First-principles data

Sn substituting for Cu at the Σ5 (310)[001] symmetric tilt grain boundary in θ-CuAl2, 1.1 solute atoms/nm² / r²SCAN (remark: may include another fault beside the boundary) / shortest Sn–Cu interatomic distance 2.44 Å / shortest Sn–Al interatomic distance 2.70 Å / Bader charge on the tin solute -0.98 e / grain boundary expansion relative to the clean boundary, measured along the boundary normal 0.12 Å